WC run on Cd2Au2YMg (P-3m1) finished: DOS near EF (about ±0.2 eV) = 0.487 states/eV per atom
r2SCAN run on CdZn3Be2Se2Te4 (C2), uniaxial strain ε = +2% along [100] finished: minimum optical phonon frequency ω_min at the Γ point (imaginary modes negative) = 46.98 cm⁻¹
vdW-DF3-opt1 run on W2O3 (R-3c) finished: volume = 10.6 Å^3/atom
PBEsol run on MgCd3Se4 (P-43m) finished: formation energy from the elements = -0.72 eV/atom
PBEsol run on Ga4Cr (Im-3m) finished: volume = 17.4 Å^3/atom
SevenNet-0 (machine-learned potential) run on Ba2SrCa3Mg6 (C2/m) finished: bulk modulus B0 = 19 GPa
r2SCAN run on SrN6 (Fddd) finished: static εr = 6.1 [lab value: static permittivity = 8.3]
RPA@r2SCAN run on CrV2Ti (P4/mmm) finished: formation energy from the elements = 0.04 eV/atom
LDA run on RuTiC (Pmn21) finished: formation energy from the elements = -0.47 eV/atom
HSE06+D3(BJ) run on BiYS2Se (P2/m) finished: G_VRH = 23.30 GPa, modulus of elasticity (Hill average) = 59.05 GPa, highest Γ-point phonon frequency of the simulation cell = 283.9 cm⁻¹, energy of mixing ΔE_mix (reference states: Bi2S2Se and Y2S2Se, both in space group R-3m) = 3.869 meV per atom, Poisson's ratio (Hill) = 0.267
GFN1-xTB (tight binding) run on Al4InP3As2 (Imm2), -3.6% equibiaxial strain in (001), other strain components zero finished: strain-induced change in total energy = 29.64 meV per atom, average of the two in-plane principal stresses (tension taken as positive) = -6.468 GPa
HSE06 run on GaBPSb (I212121) finished: formation energy from the elements = -0.03 eV/atom
HSE06 run on Y6P3TeS2 (C2/m), sheared by +2.25% between the [100] and [010] axes finished: DOS near EF (about ±0.4 eV) = 0.288 states/eV per atom, strain-induced change in total energy = 2.188 meV per atom, shear stress = 1.344 GPa
HSE06 run on Ag3InGa2O6 (C2/m) (remark: doubtful: it includes the strain energy of another functional's geometry) finished: energy of mixing ΔE_mix (reference states: AgInO2 and AgGaO2, both in space group R-3m) = 15.38 meV per atom
PBEsol run on LaInSe2 (P21/m) (remark: doubtful) finished: static εr = 29.2
r2SCAN run on Ba4SrTe5 (R-3m) finished: electron effective mass m* = 0.39 m_e
optB88-vdW run on Cu3ZrS4 (P-43m) (remark: doubtful: the average over energy may be far from the value at the Fermi level itself, and can even change the other way) finished: DOS near EF (about ±0.2 eV) = 1.038 states/eV per atom
PBEsol run on ordered CdS0.25Te0.75 (R3m) finished: volume = 31.6 Å^3/atom
PBEsol run on InAlNb4Hf4 (Cmmm) finished: bulk modulus B0 = 132 GPa
HSE06 run on RbCO3 (R-3c), -3.6% equibiaxial strain in (11-20) finished: calculated band-gap energy = 0.00 eV
r2SCAN run on TiW2Co (Imm2) finished: minimum optical phonon frequency ω_min at the Γ point (imaginary modes negative) = 142.9 cm⁻¹
rVV10 run on Nb4Si3GeSe4 (I-42m) finished: minimum optical phonon frequency ω_min at the Γ point (imaginary modes negative) = 85.29 cm⁻¹
r2SCAN run on AlB2PAs2 (Imm2), uniaxial strain ε = -2% along [010] finished: calculated lowest direct bandgap = 1.577 eV
PET-MAD-S 1.6+D3(BJ) (machine-learned potential) run on ZrSr2O4 (Pbam) finished: κl,avg (300 K) = 6.621 W m-1 K-1, isotropic average of the lattice thermal conductivity tensor at room temperature in the absence of isotopic disorder = 6.652 W m-1 K-1
MS1 run on KCd2InTe4 (I-42m) finished: volume = 39.6 Å^3/atom
PBEsol run on Al2Au2Sr (I4/mmm) finished: formation energy from the elements = -0.66 eV/atom
HSE06 run on Ca2Ba2Li4SbAs3 (Cm) finished: ρ_calc = 4.093 g/cm^3, mean nearest-neighbour distance = 2.845 Å, a-axis length = 17.98 Å, b = 4.599 Å, c-axis length = 7.982 Å, β angle of the conventional unit cell = 116.3 deg
r2SCAN run on PtRu2 (C2/c) finished: Pt-site bond length averaged over the 12 nearest neighbours = 2.711 Å
r2SCAN run on AcLaLi4KCsAs4 (Cm) finished: bulk modulus B0 = 31 GPa
r2SCAN+D3(BJ) run on Zr2HfS4Se2 (P-3m1) finished: formation energy from the elements = -1.78 eV/atom
HSE06 run on LuSrSb (I4/mmm) finished: minimum optical phonon frequency ω_min at the Γ point (imaginary modes negative) = 72.51 cm⁻¹
HSE06 run on CsTaF3 (Pm-3m) (remark: doubtful: the cells may be in different spin or electronic states, so their differences needn't come from the stated change) finished: highest Γ-point phonon frequency of the simulation cell = 404.2 cm⁻¹